First-principles data

A Zn atom (bonded to 4 O at 1.93 to 2.07 Å) in amorphous InGaZnO4 of low density (5.24 g/cm³) (defect-free, quenched sample 3) was studied in HSE06 on r2SCAN geometries (remark: such values missed their lab check; a learned potential made the glass), where its nuclear quadrupole coupling constant C_Q of ⁶⁷Zn equals 20.0 MHz.